MgZn2WP4 [I-42m]; SOGGA11; E_form -0.2 eV atom⁻¹